First-principles data

At the r²SCAN level, Sr2PdZn3Sn4 (P-4m2) shows a mean Sr Bader volume of 20.5 Å3, a mean Pd Bader volume of 24.2 Å3, a mean Zn Bader volume of 19.7 Å3 and a mean Sn Bader volume of 29.1 Å3.

At the r2SCAN+rVV10 level, PbEuBr4 (R-3m) shows a μ_Eu of 6.89 μB.

According to r²SCAN, Sc2CuAs (P21/m, #11) has a stiffness matrix element C11 of 186 GPa, a stiffness matrix element C12 of 60.3 GPa, a stiffness matrix element C13 of 66.7 GPa, a stiffness matrix element C22 of 178 GPa, a stiffness matrix element C23 of 71.8 GPa and a stiffness matrix element C33 of 140 GPa.

According to r²SCAN, pyrochlore Tl2Ru2O7 has a nearest-neighbour Ru–O distance of 1.96 Å and a nearest-neighbour Tl–O distance of 2.21 Å.

At the r²SCAN level, recoil-free γ-ray resonance absorption by tin-119 in Sc2PtSn (P4/mmm, #123) shows a tin isomer shift referenced to SnO2 or CaSnO3 of 2.01 mm/s, a quadrupole splitting (QS) at the Sn site of 1.20 mm/s, an EFG V_zz (Sn) of -14.4 ×10²¹ V/m² and an asymmetry parameter of the electric field gradient at Sn of 0.00.

At the r2SCAN+rVV10 level, C30H28N2S16 (P-1) shows a computed band gap E_g of 1.15 eV.

According to r2SCAN+rVV10, C8H4Br6 (P21/c, #14) has a hole effective mass along b of 1.5 m_e, a m*_h (∥ [10−1]) of 2.2 m_e and an effective hole mass along a direction tilted 22° from the normal to the b–c plane of 8.6 m_e.

At the r²SCAN level, ScNiIn5 (P4/mmm) shows a CIELAB lightness L* of 83, a CIELAB a* of -1, a color parameter b* of 2 and a CIE 1976 a,b chroma of 2.

At the r²SCAN level, 4H-copper shows a real part of the dielectric function at 633 nm of -13 and an absorptive part ε_2 of the complex permittivity for 633 nm light of 13.

At the r²SCAN level, YCoZn (Pnma, #62) shows a (ρλ)_max (worst transport axis) of 32.3 ×10⁻¹⁶ Ω m².

According to r²SCAN, SrAg4Sb2 (R-3m) has an imaginary part of the interband dielectric function at 3 eV of 13 and an imaginary part of the interband dielectric function at 5 eV of 6.3.

At the r²SCAN level, YScPt4Si2 (Amm2) shows an average interband contribution to Im(ε) in the 800–2500 nm range of 15.